* Ca+Hf co-substituted rocksalt Al0.67Sc0.33N (cation-site fractions: 2.08% Ca, 2.08% Hf), fully relaxed Al30Sc16HfCaN48 supercell, one special quasi-random structure: r2SCAN (remark: the same calculation in r2SCAN+rVV10 missed its lab check) total energy difference with respect to the wurtzite phase 153.1 meV per formula unit
* CpH adsorbed on Si-terminated hexagonal MoSi2(10-11): r²SCAN+rVV10//rev-vdW-DF2 (remark: the same calculation in rev-vdW-DF2 missed its lab check) binding energy to the surface (negative if bound) -1.53 eV, formation energy (reference species: CH4(g), H2(g)) 5.23 eV
* MoPt (space group Pmma), (100) top surface, current in that plane and perpendicular to [010], single crystal with fully diffuse surfaces: r²SCAN + a Boltzmann size-effect model (remark: not checked against measurements; its bulk resistivity comes from a calculation that missed its lab check) 295 K resistivity of a square nanowire, 5 nm × 5 nm cross-section 71.2 μΩ cm, 295 K resistivity of a square nanowire, 10 nm × 10 nm cross-section 52.0 μΩ cm, 295 K resistivity of a square nanowire, 20 nm × 20 nm cross-section 42.1 μΩ cm
* SnF4 bulk phase (space group I4/mmm), etch reaction SnF4(s) + PMe3(g) → SnF4(PMe3)(g): rev-vdW-DF2//r²SCAN+rVV10 (remark: only r2SCAN+rVV10 has a lab check's verdict) overall ΔE per removed atom 0.04 eV
* melt-quenched amorphous InGaZnO4 (quench rate 3 K/ps), O atom (bonded to 3 In and 1 Ga at 1.94 to 2.27 Å), defect-free, melt-quenched sample 1: LAK on r²SCAN geometries (remark: such values missed their lab check; a learned potential made the glass) C_Q (e²qQ/h) of ¹⁷O 2.67 MHz
* InP, copper at the indium position, charge -2, defect conc. 1E20 cm-3, w/o free-carrier scattering: HSE06 (partly with r²SCAN force constants) + T-matrix and Boltzmann transport (remark: the same calculation in r2SCAN missed its lab check on dopants that give free carriers; the defect's scattering is probably a little low; the change in the bonds probably reaches beyond the atoms calculated) average inverse relaxation time for phonon-defect scattering at 0.5 THz (force-constant change ΔK only) 0.012 ns⁻¹, average inverse relaxation time for phonon-defect scattering at 1 THz (force-constant change ΔK only) 0.30 ns⁻¹, average inverse relaxation time for phonon-defect scattering at 1.5 THz (force-constant change ΔK only) 2.3 ns⁻¹, average inverse relaxation time for phonon-defect scattering at 2 THz (force-constant change ΔK only) 14 ns⁻¹, average inverse relaxation time for phonon-defect scattering at 3 THz (force-constant change ΔK only) 36 ns⁻¹
* aqueous [MoO2F4]³⁻, octahedral, doublet: ωB97M-V/SMD//B3LYP-D4 with 12 explicit outer waters summed IAO partial charge of the outer waters -0.74 e
* isolated neutral P–Ga atom pair, collision treated classically, repulsive wall only, lowest state found, as a function of relative translational energy: scalar-relativistic CCSD(T) (remark: not checked against measurements) diffusion cross section at 100 eV 3.10 Å², diffusion cross section at 300 eV 1.83 Å², diffusion cross section at 1000 eV 0.952 Å², diffusion cross section at 3000 eV 0.445 Å²